Task: estimate the PBEsol result for LaLuSc2Se6 [P3m1] (-3% uniaxial strain along [1-100]).
Answer: lattice constant a 4.347 angstrom, c-axis lattice parameter 14.67 angstrom, density 5.874 g/cm^3, average nearest-neighbour interatomic distance 2.726 angstrom, shortest La–neighbor distance in the first coordination shell 2.850 angstrom and longest La–neighbour distance in the first coordination sphere 3.347 angstrom